Simulation summary

Calculations on Hf interstitial near the m-HfO2(001)/a-SiO2 interface (on the a-SiO2 side, 1.1 Å from interface 2, bonds to O: 5 at charge +4, 6 at charge -2) with HSE06 (remark: one site in one model; a metastable level; includes a wider rearrangement of the stack; the defect moves or rebonds away from this site; this method missed its lab check) yield a vertical -2→-1 transition level above the VBM of monoclinic HfO2 of 4.59 eV, an ionic relaxation energy in charge state -1 after a vertical transition from charge state -2 of 0.90 eV and a 1D configuration coordinate offset ΔQ, charge states -1/-2 of 3.8 amu^½ Å.